Rb2Pt3Se4 [Fmmm] was studied in r2SCAN+rVV10 shifted to the HSE06 gap, where its computed onset above band gap equals 0.20 eV, its onset of direct absorption at 10 per μm equals 2.58 eV, its direct absorption at 589 nm equals 2.4 per μm and its efficiency of an ideal solar cell 0.5 μm thick by direct absorption equals 18.7 %.
Within r2SCAN shifted to the HSE06 gap, SrMoN3 [P1] is found to have a computed onset above band gap of 0.19 eV, an onset of direct absorption at 10 per μm of 1.93 eV, a direct absorption at 589 nm of 13 per μm and an efficiency of an ideal solar cell 0.5 μm thick by direct absorption of 25.6 %.